r²SCAN+rVV10 gives free-standing 2H-WSe2 monolayer with Ni at the Se site (remark: not checked against measurements) a formation energy when neutral (from fcc Ni and solid Se) of 3.41 eV.

r²SCAN gives an In atom (with a share of the trapped electrons; neighbours O at 2.15, 2.19, 2.23 and 2.34 Å; nearest metal Zn at 2.61 Å; 3.88 Å from the defect) at interstitial H (charge -1; as a hydroxyl; nearest metals Zn at 2.3 Å, Zn at 2.6 Å, Zn at 2.6 Å, In at 2.7 Å and Ga at 3.0 Å) in a-In–Ga–Zn–O with cation ratio In:Ga:Zn = 5:1:3 (remark: not checked against measurements; a learned potential made the glass; it may ionize in a larger cell; metals trap two of the electrons, and in HSE06 such forms are almost never as stable as charge +1; without the cell's charged background, about 0.2 eV higher per unit of positive charge; with the core hole its sign may differ) an initial-state indium 1s core-electron binding energy minus its mean value in the film without defects of 0.45 eV and an initial-state In 1s core-level shift (CLS) from the same atom's binding energy in the pristine structure of 0.46 eV.

r²SCAN-D4/SMD//B3LYP-D4 gives the SiF4 + H3PO4 reaction leading to HF + SiF3(OP(O)(OH)2) in an aqueous medium (1 mol dm⁻³ in pure water, undissociated forms, no explicit solvent) (remark: checked against only a few measurements; the continuum hydrates HF too weakly) a ΔG_rxn at 25 °C of 39.6 kJ mol⁻¹.

r²SCAN+rVV10 predicts that the reaction Si-N + H2 → Si-H + H-N of one molecule with one Si-N bond in amorphous Si3N4 (at one 1.74 Å bond picked as typical, with the attacked Si bonded to 4 N, and the leaving N to 3 Si at angles of 93° and 145° to the bond) (remark: a learned potential made the glass; the attacked bond doesn't fully break) has a calculated Γ-point band gap of the cell at the transition state of 3.52 eV and a calculated Γ–Γ gap of the periodic cell in the product configuration of 3.59 eV.

PBEsol + Boltzmann transport with a constant mean free path predicts that tetragonal LaAu2Si2 in I4/mmm (r2SCAN-optimized geometry) (remark: the same calculation in r2SCAN missed its lab check) has a single-band carrier concentration at 295 K from the absolute value of the mean RH of 1.89 ×10²² cm⁻³ and a Hall mobility per nm of mean free path at 295 K of 1.93 cm²/(V s).

optB88-vdW//r²SCAN+rVV10 predicts that the reaction O-[C3H9Si]* + AlEt3 → O-AlEt2* + [C3H9Si]Et (AlEt3 = triethylaluminium) at a full inhibitor layer of (dimethylamino)trimethylsilane (bound by SiMe3(NMe2) + H* → SiC3H9* + C2H7N; 0.7 per nm²) on methyl-terminated amorphous SiO2 with residual OH (2.8 Si-CH3 and 1.4 OH per nm²), a model of SiOCH (1.45 nm² surface unit cell) (remark: not checked against measurements; one patch of a glass that a learned potential made; the slab may have a lower form) has an apparent activation energy relative to the separated reactants of 0.67 eV, an activation energy from the adsorbed state of 1.59 eV, a ΔE_rxn (separated reactants → adsorbed products) of -1.27 eV and a reaction energy to the fully separated products, referenced to the separated reactants of -0.74 eV.

PBEsol predicts that polar orthorhombic (Pca21) Hf0.5Zr0.5O2 with Al on 6.25% of the cation sites, Gd on 6.25% of the cation sites and compensating vacancies on 3.12% of the O sites (stress-free, one quasi-random Hf14Zr14Al2Gd2O62 cell, single domain, axis 1 the long one and 3 along the polarization as counted from fluorite) (remark: not checked against measurements) has a stiffness matrix element C44 of 57 GPa, a stiffness matrix element C55 of 52 GPa and a stiffness matrix element C66 of 93 GPa.

LAK on r²SCAN geometries gives an In atom (bonded to 6 O; 2.81 Å from the defect) at interstitial H (charge -1; as a hydroxyl; nearest metals In at 2.3 Å, In at 2.7 Å, Zn at 2.8 Å, In at 2.8 Å and Zn at 3.0 Å) in amorphous In-Zn oxide (In:Zn = 1:1) (remark: such values missed their lab check, which had only other elements; a learned potential made the glass; it may ionize in a larger cell; metals trap two of the electrons, and in HSE06 such forms are almost never as stable as charge +1; includes a lasting rearrangement of the glass) a C_Q(¹¹⁵In) of 193 MHz.

r²SCAN + a wind-force scattering model predicts that the hop of a host Ir atom into an adjacent Ir vacancy in orthorhombic iridium monosilicide (IrSi) in Pnma (hop length 3.04 Å, hop vector (0, -0.5, -0.41) in units of the lattice vectors a, b, c) (remark: this method missed its lab check; the crystal distorts easily, so it may depend on the cell; may depend on the cell's size; its sign is often wrong in transition metals) has an electron-wind parameter K = ρZ_wind for I ∥ jump vector, counted negative when the wind drives the atom along the electron flow of 218 μΩ-cm, a K (= Z*w·ρ, I ∥ b, negative along the electron flow) of 148 μΩ-cm and a product of resistivity and wind effective charge number, K, current along the c axis (negative if the atom is pushed with the electrons) of 247 μΩ-cm.

CCSD(T)//PBE0-D3(BJ) gives the gas-phase reaction Zr(OMe)3(OiPr) → Zr(OH)(OMe)3 + propene (remark: not checked against measurements) an enthalpy of activation at 298 K (one step) of 271.8 kJ mol⁻¹.

transition-state theory on optB88-vdW//r²SCAN+rVV10 (no better than guessing on published processes) gives the initial uptake of tetrakis(dimethylamido)hafnium after the inhibitor butanoic acid (100 Pa; a full layer wherever it stays) on bare W(110) versus amorphous Si3N4 with 4.3 NH2 and 4.3 NH per nm² (precursor pressure of 10 Pa) (remark: r2SCAN+rVV10 missed its lab check on sticking probabilities; first steps on ideal surfaces, not a film's selectivity; one patch of a glass that a learned potential made; the limits are for a further step that takes 1 s or no time; the slab has a lower form; this approach missed its lab check on selectivity; uptake on Si3N4 may be too low; uptake on W(110) is rough) a lower bound on log10 of the ratio of uptake rates, W(110) to Si3N4, at 150 °C of 52.5, a lower bound on log10 of the ratio of uptake rates, W(110) to Si3N4, at 250 °C of 42.5, a lower bound on log10 of the ratio of uptake rates, W(110) to Si3N4, at 350 °C of 35.6, an upper limit of log10 of the uptake rate on W(110) over that on Si3N4 at 150 °C of 54.8, an upper limit of log10 of the uptake rate on W(110) over that on Si3N4 at 250 °C of 44.3 and an upper limit of log10 of the uptake rate on W(110) over that on Si3N4 at 350 °C of 37.2.

r²SCAN+rVV10 gives the reaction [C4H9S]* + Mo(cht)(CO)3 → [C4H9S]Mo(cht)(CO)2* + CO (Mo(cht)(CO)3 = tricarbonyl(cycloheptatriene)molybdenum) at a full inhibitor layer of butanethiol (bound by BuSH → C4H9S* + ½ H2; 5.6 per nm²) on TiN (100), bare (1.78 nm² surface unit cell) (remark: not checked against measurements; from a constrained structure, not a true saddle; its electronic state is in doubt; the reference layer relaxed to a lower form) an activation energy from the adsorbed state of 5.22 eV.

ωB97X-D3(BJ) gives the transition structure for formation of WF5I and SiH2FI via gas-phase ligand exchange of WF6 with SiH2I2 (on the S = 0 spin surface) an imaginary frequency magnitude of 125 cm^-1 and a total Hirshfeld charge of the reactant 1 fragment of -0.10 e.

r²SCAN gives a Zn atom (neighbours O at 1.96, 1.99, 2.00 and 2.01 Å; nearest metal Zn at 2.80 Å; 3.87 Å from the defect) at an O vacancy (charge +1; the missing O was bonded to 4 Zn; nearest metals Zn at 1.5 Å, Zn at 2.0 Å, Zn at 2.0 Å, Zn at 2.9 Å and Zn at 3.5 Å) in amorphous gallium-zinc oxide (1:5 Ga:Zn) (remark: a learned potential made the glass; this form is never the stable one in HSE06) a s-orbital spin population in the atom's PAW sphere of 0.001 electrons, a p-orbital spin population in the atom's PAW sphere of 0.000 electrons and a d-projected spin population within the atomic PAW sphere of 0.002 electrons.

r²SCAN gives an O atom (neighbours Zn at 1.98 Å (which has 4 O), In at 2.07 Å (4 O), Zn at 2.09 Å (4 O), Zn at 2.13 Å (4 O); 2.54 Å from the defect) at an O vacancy (charge +2; the missing O was bonded to 2 In and 2 Zn; nearest metals In at 2.5 Å, Zn at 2.6 Å, Zn at 2.6 Å, Zn at 2.6 Å and In at 2.7 Å) in amorphous In-Ga-Zn oxide (In:Ga:Zn = 5:1:6) (remark: not checked against measurements; a learned potential made the glass; without the cell's charged background, about 0.2 eV higher per unit of positive charge; with the core hole its sign may differ) an initial-state oxygen 1s core-electron binding energy minus its mean value in the film without defects of 0.79 eV and an initial-state O 1s core-level shift (CLS) from the same atom's binding energy in the pristine structure of 0.66 eV.

r²SCAN+rVV10 predicts that one Zr atom on free-standing pristine monolayer 1T-ZrS2 (where it lands) has a Bader effective charge of Zr, positive for electron loss of 1.56 e, a Hirshfeld spin moment of Zr of 0.72 μB, a total magnetic moment of 2 μB, a r_min(Zr–S) of 2.41 Å and a smallest Zr···Zr distance of 3.20 Å.

PBE0-D3(BJ)//ωB97X-D3(BJ) predicts that the oxidative addition reaction PtCl2(CO)2 + SiH4 → PtH(SiH3)Cl2(CO)2 in the gas phase (remark: the same calculation in ωB97M-V missed its lab check on activation energies) has an activation enthalpy ΔH‡ at 298 K for the singlet pathway from isolated reactants of 86.6 kJ mol⁻¹.

harmonic transition-state theory on rev-vdW-DF2 gives the reaction Ru(acac)* → Ru* + acac* on Ru(10-11) (acac: acetylacetonate) (remark: this method missed its lab check on barriers; close to its periodic image, so may depend on the cell's size; the barrier may be too low, as DFT didn't follow the whole path) a log10(kf/s⁻¹) at 200 °C of 5.6, a log10(kf/s⁻¹) at 300 °C of 6.8 and a log10(kf/s⁻¹) at 400 °C of 7.6.

RPBE on rescaled r²SCAN geometries gives a free-standing 0.65 nm thick (110) film of ZrN in Fm-3m (4 atomic layers, 300 K, current along [1-10]) (remark: not checked against measurements; functionals differ widely on its moments) a ballistic conductance normalised to width of 6.53 G₀/nm, a Sharvin conductance per unit cross section GSh/A of 0.775 ×10¹⁵ S/m², a ballistic conductance per unit area relative to bulk of 0.696, a relative conductivity σ/σ_bulk (constant-τ approximation, same τ for both) of 0.377 and a majority-spin ballistic conductance fraction G_maj/(G_maj + G_min) of 62 %.

r²SCAN+rVV10 gives Mg-substituted ZnO in the layered hexagonal phase, kept flat, with Mg at 50% cation-site occupancy (in-plane lattice fixed to that of wurtzite (0001) at +1% biaxial strain, one Zn24Mg24O48 special quasirandom structure) an effective coordination number of Zn of 3.6, a mean bond length around Zn of 1.923 Å, an effective coordination number of Mg of 4.1, a mean bond length around Mg of 1.943 Å, an effective coordination number of O of 3.8 and a mean bond length around O of 1.934 Å.

rev-vdW-DF2 on r²SCAN+rVV10 geometries gives single Pb atom on free-standing graphene with a six-atom vacancy (one ring removed) whose 6 edge atoms are substituted by O (remark: the same calculation in r2SCAN+rVV10 missed its lab check) a maximum binding energy over all sites, relative to the free atom (positive = bound) of 0.92 eV and an energy of the most strongly bound site measured from the adatom state on the pristine sheet of -0.45 eV.

transition-state theory on r²SCAN+rVV10 gives GeCl4 adsorbed on bare Si(100), with buckled dimers (p(2×2)) (1.18 nm² cell) (remark: a lower, reacted state exists) an activation energy of non-dissociative desorption at 250 °C (Arrhenius) of 0.34 eV, a log10 of the desorption prefactor of the molecularly adsorbed species in s⁻¹ at 250 °C of 15.7, a log10 of the molecular desorption rate constant in s⁻¹ at 150 °C of 11.6, a log10 of the molecular desorption rate constant in s⁻¹ at 250 °C of 12.4 and a log10 of the molecular desorption rate constant in s⁻¹ at 350 °C of 12.9.

HSE06 on r²SCAN geometries predicts that an O atom (bonded to 3 Ga; 3.29 Å from the defect) at an O vacancy holding one H (charge +1; as H on metal; the missing O was bonded to 3 Ga; nearest metals Ga at 1.8 Å, Ga at 1.9 Å, Ga at 2.4 Å, Ga at 3.3 Å and Ga at 3.6 Å) in Ga2O3 (amorphous) (remark: such values missed their lab check; a learned potential made the glass) has a ¹⁷O quadrupolar coupling constant C_Q of 5.73 MHz.

r²SCAN+rVV10 predicts that a short-circuited TaN(111)/Al0.75Y0.25N(0001)/TaN(111) capacitor with a wurtzite film and N-terminated electrodes (8 cation layers thick, ordered alloy with zigzag minority-cation chains, rock-salt TaN strained to match the film, abrupt single-domain model, interface with the polarization pointing away from it) (remark: not checked against measurements; the electrode is strained by up to 7.8%; an electrode reconstructed) has an areal density of contacts between nitrogen in the film and tantalum in the electrode of 10.7 per nm², a minimum distance between N in the film and Ta in the electrode of 2.04 Å, an average N–Ta contact length (N in the film, Ta in the electrode) of 2.12 Å, an areal density of contacts between yttrium in the film and nitrogen in the electrode of 2.7 per nm², a minimum distance between Y in the film and N in the electrode of 2.36 Å and an average Y–N contact length (Y in the film, N in the electrode) of 2.36 Å.